Computed values

## single O atom inserted into amorphous TaB2, results from individual cells averaged
r2SCAN meta-GGA results
remark: not checked against measurements; a saddle's energy may be too low, if the glass itself settled; a most stable site has a host atom moved to another place, and a lower one may have been missed; one hop may have a higher saddle; an unconverged hop may be higher; a learned potential made the glass
zero-point correction to the activation energy of diffusion: -0.02 eV